According to r2SCAN, Ba1 O4 Sr1 (space group C2/m, No. 12) has a computed direct gap E_g,dir of 2.940 eV.